Simulation summary

Compound  Symmetry  Case  Functional  Result
AuSn  P63/mmc, no. 194  structure type: NiAs  r2SCAN meta-GGA  Bader charge of Au (on the site beside 2 Au and 6 Sn) -0.69 e; Bader charge of Sn (on the site beside 6 Au) 0.69 e
Nb2N  P-31m  Au migration by the interstitial mechanism  r2SCAN meta-GGA  Bader charge of Au (in the lowest state) -1.51 e; magnetic moment of Au (in the lowest state) 0 μB; relaxation volume (in the lowest state) 22.7 Å³; shortest Au-Nb distance (in the lowest state) 2.40 Å; shortest Au-N distance (in the lowest state) 2.87 Å